Q: What does PBEsol give for Na2ThAs2 in P-3m1?
A: The formation energy is -0.81 eV/atom.

Task: estimate the r2SCAN result for Hf2PdSi2 in Immm.
Answer: formation energy -0.89 eV/atom

Q: What does PBEsol give for HoAuPb in F-43m?
A: The formation energy is -0.68 eV/atom.

Q: What does GAM give for SrAl2O4 in C2?
A: The formation energy is -2.57 eV/atom.
Experimentally, SrAl2O4 (P21) has a formation enthalpy of -2338.9 kJ/mol (298 K).